* SnHfS4 in R3m: HSE06+D3(BJ) calculated smallest valence-to-conduction band gap at the same k-point 1.424 eV, hole effective mass (harmonic mean over directions) 0.514 m₀
* CsCaP in P4/nmm, external pressure of 8 GPa: r2SCAN calculated smallest valence-to-conduction band gap at the same k-point 1.739 eV
* Ir5RhSi4 in C2/m, +3.6% (001) biaxial strain: PET-OMat-S (machine-learned potential) (remark: without LO-TO splitting) maximum zone-center phonon frequency (no LO-TO splitting) 430 cm^-1
* Sr2Ag2NiO2Se2 in I4/mmm: PBEsol calculated electronic band gap 0.00 eV
* Al2B3N5 in R3m, -2.25% (0001) biaxial strain: r2SCAN average volume per atom 7.4 Å³ per atom
* NbIr in P4/mmm, -0.5% uniaxial strain along [100]: PBEsol lowest q = 0 optical phonon frequency ν_opt (minus sign if imaginary) 152.5 cm^-1
* Sc4S3O3 in C2: BLYP conduction-band effective mass 0.70 m₀
* TiW2Sn in Ama2: PBEsol ΘD (elastic) 354.9 K